Calculated properties

We ran PET-MAD-S 1.6 (machine-learned potential) on Zr2TaNb2N5 (No. 160) and found that its volume per atom is 11.4 Å³/atom.

When La2CoAlO6 (No. 123) is calculated with rev-vdW-DF2, the volume per atom is 10.9 Å³/atom.

We ran rigid-ion Morse (force field) on BaAl2TiO6 (No. 155) and found that its volume per atom is 11.2 Å³/atom.

We ran DFT (PBE) on CoAu3AgCd3 (P4mm) (-0.8% uniaxial strain along [001]) and found that its volume per atom is 18.1 Å³/atom.